Calculated properties

isolated slab with 5 metal-atom layers built from bulk Fm-3m HfO2 in the (111) orientation, with 1 adsorbed HF per face in a 44 Å² surface unit cell | PBEsol on r2SCAN+rVV10 geometries (remark: not checked against measurements; the film left that phase as it relaxed, and what it became depends on the search) | slab energy in excess of the bulk crystal and free HF at 0 K, divided by the total area of both surfaces: 0.146 J/m² | formation energy relative to monoclinic P21/c bulk and gas-phase HF at 0 K: 243.5 meV per cation
slab model of the orthorhombic Pca21 ZrO2 (011) surface (free-standing, 8 cation layers), polar axis [001], HCl-covered surfaces (3 HCl/38 Å² each) | one-shot HSE06 on r2SCAN+rVV10 orbitals and geometries (remark: not checked against measurements; includes the effect of the field from its faces' net charge; it may have no barrier to the lower form; only metastable) | slab energy in excess of the bulk crystal and free HCl at 0 K, divided by the total area of both surfaces: -0.023 J/m² | formation energy relative to monoclinic P21/c bulk and gas-phase HCl at 0 K: 55.5 meV per cation
slab model of the orthorhombic Pca21 Hf0.5Zr0.5O2 (101) surface (free-standing, 8 cation layers), polar axis: c, ordering: alternate Hf and Zr planes, adsorbate loading per face: 3 H2O per 37 Å² | one-shot HSE06 on r2SCAN+rVV10 orbitals and geometries (remark: not checked against measurements; includes the effect of the field from its faces' net charge; it may have no barrier to the lower form; only metastable) | slab energy in excess of the bulk crystal and free H2O at 0 K, divided by the total area of both surfaces: 0.088 J/m² | formation energy relative to monoclinic P21/c bulk and gas-phase H2O at 0 K: 91.4 meV per cation
a free-standing (0001) film of 6 cation layers cut from wurtzite (P63mc) GaN, 2×2 cell, with 4 × (Cl⁻ added on the positive face and H⁺ added on the negative face) per 35 Å² cell | r2SCAN on r2SCAN+rVV10 geometries (remark: not checked against measurements; the relaxation didn't fully converge; unsure, as the film's gap is nearly or fully closed in r2SCAN+rVV10; includes the effect of the field from its faces' net charge) | slab energy in excess of the bulk crystal and free HCl at 0 K, divided by the total area of both surfaces: 0.174 J/m² | relative energy (bulk P63mc wurtzite plus free HCl at 0 K set to zero): 31.7 meV per cation | E_ads per charge pair put on the faces of the bare film by taking up HCl (negative if favourable): -3.424 eV
free-standing La2O3 (0001) thin film of 4 cation layers (hexagonal, P-3m1), 1 × (O → 2 Cl) on every face per 53 Å² cell, 2×2 surface cell, indices w.r.t. the 3.9 × 3.9 × 6.1 Å cell | LDA on r2SCAN+rVV10 geometries (remark: not checked against measurements; the film left that phase as it relaxed, and what it became depends on the search) | excess energy normalised to surface area, averaged over both sides, taking the crystal and free HCl and H2O at 0 K as zero: 0.096 J/m² | energy relative to the bulk hexagonal (P-3m1) phase and free HCl and H2O at 0 K: 40.1 meV per cation | oxygen-to-chlorine substitution energy of the bare film per O replaced by 2 Cl (reactant HCl, byproduct H2O, negative if favorable): -2.902 eV | size of the vacuum-level shift from one face to the other: 0.00 eV